Simulation summary

## zirconium iron silicide (Zr2FeSi3) (space group P6_3/mmc, #194)
DFT (PBEsol) results
ρ_calc: 6.237 g cm⁻³
average nearest-neighbour interatomic distance: 2.550 angstrom
cell parameter a: 5.079 angstrom
lattice parameter c: 7.686 angstrom
mean Si-site bond distance (CN = 12): 2.692 angstrom

## NiAuCo3In (space group P-6m2)
PET-OMat-S (machine-learned potential) results
V/N: 13.9 Å³/atom

## C8H5ClN4 (space group P-1, #2), at p = 1.5 GPa
HSE06+D3(BJ) results
calculated Eg: 3.66 eV

## CsRbMgCrH6 (space group P3m1, #156), treated as non-magnetic
HSE06 hybrid DFT results
remark: doubtful: it includes the strain energy of another functional's geometry
total energy with respect to the ferromagnetically initialized calculation: 2429 meV per Cr atom

## calcium iridium oxide (CaIrO3) (space group P6_322, #182)
DFT (PBEsol) results
N(E) within ~0.2 eV of EF: 0.548 states/eV per atom

## GeSi5N8 (space group F-43m, #216)
DFT (PBEsol) results
V/N: 8.5 Å³/atom

## BeHg2SSe2 (space group P3m1, #156)
PET-OMat-S (machine-learned potential) results
V/N: 20.2 Å³/atom

## Cd5S4Se (space group I4/m, #87), uniaxial strain ε = -1% along [001]
MACE-MPA-0 (machine-learned potential) results
V/N: 21.3 Å³/atom

## AuInGeSe2S2 (space group C2, #5), uniaxial strain ε = +1.6% along [100]
r2SCAN meta-GGA results
remark: doubtful
hole conductivity effective mass (directional harmonic mean): 1.268 m_0

## Ta6GeSb (space group Pm-3, #200)
optB88-vdW results
remark: doubtful: it includes the strain energy of another functional's geometry
formation energy per atom: 0.00 eV/atom

## PbAs4Se7 (space group P-3m1, #164)
r2SCAN+rVV10 results
V/N: 23.9 Å³/atom

## In3Al4As6Sb (space group Imm2, #44)
HSE06 hybrid DFT results
formation energy per atom: -0.46 eV/atom

## intermetallic Co2Cu3Ni3 (space group Pm, #6)
r2SCAN meta-GGA results
formation energy per atom: 0.07 eV/atom

## ZrGeO4 (space group I4_1/amd, #141)
rigid-ion Morse (force field) results
VRH shear modulus G: 73.34 GPa
Young's modulus (Voigt–Reuss–Hill average): 199.2 GPa
C11: 426.8 GPa
C12: 164.9 GPa
C13: 132.4 GPa
C33: 394.1 GPa

## ZrTe (space group P63/mmc), on the lattice of TiTe
MS2 results
N(E) within ~0.2 eV of EF: 0.455 states/eV per atom
average Fermi velocity: 3.339 10⁵ m/s

## intermetallic Fe2MnPd (space group Fm-3m, #225), at p = 5 GPa
PBEsol+SOC results
N(E) within ~0.2 eV of EF: 1.505 states/eV per atom
maximum spin magnetic moment on a single atom: 2.557 μB
max. abs. orbital moment on a single atom: 0.052 μB